Computed values

We ran r2SCAN ΔSCF on r2SCAN+rVV10 geometries on a surface Si atom (bonded to 4 Ni and Si, and to C of the adsorbate; 0.1 Å above the adsorbate-free surface's top heavy atom) beside reacted CF3 (split into CF2 (on Si) and F (on Si)) on bare NiSi(010), in the setting Pnma, whose b is the shortest axis (coverage 0.89 per nm²) (remark: its lab check passed, but had no case like this; the thin slab distorts; the surface is metastable, as it has a lower form; other products may be lower) and found that its Si 2p3/2 core-level binding energy relative to EF (calibrated against one experimental peak) is 99.15 eV, its Si 2p3/2 BE shift from the substrate signal is -0.42 eV, its Si 2p3/2 initial-state shift vs. the substrate line is -0.45 eV and its final-state component of the Si 2p3/2 CLS (referenced to the substrate line) is 0.03 eV.